Calculated properties

r2SCAN predicts that rhombohedral HfBaP2 (space group R-3m, no. 166) has a calculated density of 6.39 g/cm3, a ΔE vs. competing phases of 20 meV atom⁻¹, a cohesive energy per atom of 5.14 eV atom⁻¹ and a density of states at the Fermi level of 0.12 per eV per atom. r2SCAN predicts that Ce4PtO9 (space group Fmmm) has a calculated density of 7.99 g/cm3, a ΔE vs. competing phases of 23 meV atom⁻¹ and a cohesive energy per atom of 6.60 eV atom⁻¹. r2SCAN+rVV10 predicts that Cu2Nb2Se3S (space group P212121) has a calculated density of 6.72 g/cm3, a ΔE vs. competing phases of 40 meV atom⁻¹ and a cohesive energy per atom of 4.90 eV atom⁻¹. r2SCAN gives rhombohedral InNi5Ca (space group R-3m, no. 166) a calculated density of 7.51 g/cm3, a ΔE vs. competing phases of 12 meV atom⁻¹, a cohesive energy per atom of 4.12 eV atom⁻¹ and a density of states at the Fermi level of 0.63 per eV per atom. r2SCAN gives tetragonal GaLa7N4 (space group P4/mmm, no. 123) a calculated density of 6.54 g/cm3, a ΔE vs. competing phases of 46 meV atom⁻¹, a cohesive energy per atom of 5.26 eV atom⁻¹ and a density of states at the Fermi level of 0.51 per eV per atom. r2SCAN predicts that rhombohedral Hf3Sc4O12 (space group R3, no. 146) has a calculated density of 6.88 g/cm3, a ΔE vs. competing phases of 14 meV atom⁻¹ and a cohesive energy per atom of 7.46 eV atom⁻¹. r2SCAN gives hexagonal Au2Ag3Rb (space group P6/mmm, no. 191) a calculated density of 9.90 g/cm3, a cohesive energy per atom of 2.81 eV atom⁻¹ and a density of states at the Fermi level of 0.22 per eV per atom. r2SCAN predicts that WSe (space group P63/m) has a calculated density of 8.84 g/cm3, a ΔE vs. competing phases of 169 meV atom⁻¹, a cohesive energy per atom of 5.54 eV atom⁻¹ and a density of states at the Fermi level of 0.46 per eV per atom. In the lab, NaAlO2 (Pna21) shows a density of 2.74 g/cm³ (β). r2SCAN predicts that NaAlO2 (space group Pna21) has a calculated density of 2.78 g/cm3, a ΔE vs. competing phases of -107 meV atom⁻¹ and a cohesive energy per atom of 5.41 eV atom⁻¹. r2SCAN0 gives monoclinic ZnCa8Ba7O16 (space group Pm, no. 6) a calculated density of 4.79 g/cm3 and a ΔE vs. competing phases of 123 meV atom⁻¹. r2SCAN gives orthorhombic CoTh2Si3 (space group Fmmm, no. 69) a calculated density of 8.48 g/cm3, a ΔE vs. competing phases of -41 meV atom⁻¹, a cohesive energy per atom of 5.89 eV atom⁻¹ and a density of states at the Fermi level of 0.34 per eV per atom. r2SCAN gives UAl4C4 (space group I4/m) a calculated density of 6.01 g/cm3, a cohesive energy per atom of 5.84 eV atom⁻¹ and a density of states at the Fermi level of 0.00 per eV per atom. r2SCAN+U predicts that rhombohedral TiSc2NiO6 (space group R3, no. 146) has a calculated density of 4.46 g/cm3 and a ΔE vs. competing phases of 48 meV atom⁻¹. Measurements on CaSiF6 (tetragonal) find a density of 2.662 g/cm³. r2SCAN gives cubic CaSiF6 (calcium silicofluoride) (space group Pn-3, no. 201) a calculated density of 2.64 g/cm3 and a cohesive energy per atom of 5.27 eV atom⁻¹. r2SCAN+rVV10 gives orthorhombic YICl2 (space group Cmcm, no. 63) a calculated density of 4.27 g/cm3, a ΔE vs. competing phases of 37 meV atom⁻¹ and a cohesive energy per atom of 4.41 eV atom⁻¹. r2SCAN predicts that monoclinic NaLaTi2O6 (sodium lanthanum titanate) (space group C2/m, no. 12) has a calculated density of 5.07 g/cm3, a ΔE vs. competing phases of -23 meV atom⁻¹ and a cohesive energy per atom of 6.48 eV atom⁻¹.